Calculated properties

Compound & Case & Functional & Electron affinity [eV] \\
\hline
AlS (aluminum monosulfide) & nanosheet & HSE06@PBE & 3.2 \\
Sb6STe8 & sheet, +1.6% biaxial strain in its plane & AM05 & 4.6 \\
MoW2S6 & sheet & HSE06@PBE & 3.6 \\
Bi$_{2}$Te$_{3}$ (bismuth telluride) & nanosheet & PBE+D3(BJ) & 4.4 \\
MgI$_{2}$ (magnesium iodide) & nanosheet & PW91 & 2.9 \\
vanadium rhenium selenide VReSe$_{4}$ & nanosheet & r2SCAN & 4.3 \\
tungsten molybdenum selenide WMoSe$_{4}$ & nanosheet, +2.25% in-plane uniaxial strain perpendicular to the shortest lattice vector & SCAN & 4.0 \\
cobalt nickel bromide CoNiBr$_{4}$ & nanosheet & r2SCAN & 5.1 \\